Simulation summary

Task: estimate the r2SCAN+D3(BJ) result for HfZr₂TiO₈ [I-42m, #121] (-1% biaxial strain in the (001) plane).
Answer: V/N 11 Å3/atom

Q: What does MACE-MPA-0 (machine-learned potential) give for Ba2SnPb3O6 [P1]?
A: The polycrystalline transverse sound velocity is 1.478 km/s and the Debye characteristic temperature from elastic data is 172.6 K.

Task: estimate the HISS result for NbW3VC5 [P3m1].
Answer: DOS near E_F (about ±0.2 eV) 0.357 states/eV per atom

Q: What does PBE0 give for SnSc4Te7 [P-3m1]?
A: The calculated direct band gap is 1.993 eV.

Task: estimate the r2SCAN+SOC result for BaNiSn3 [I4mm] (-2% biaxial strain in the (001) plane).
Answer: calculated energy gap 0.0 eV

Task: estimate the vdW-DF3-opt2 result for GaAl₃N₃P [Amm2, #38] (remark: without LO-TO splitting).
Answer: maximum zone-center phonon frequency (no LO-TO splitting) 590 cm⁻¹

Task: estimate the r2SCAN+D3(BJ) result for Ti₂Sn₃S₇Se₃ [P3m1, #156] (+1.5% uniaxial strain along [11-20], other dimensions held).
Answer: energy relative to the unstrained structure 2.063 meV/atom and stress along the uniaxial loading direction (positive for tension) 1.927 GPa

Q: What does r2SCAN give for Cs₄CuAg₃Po₄ [I-42m, #121]?
A: The enthalpy of formation is -0.6 eV per atom.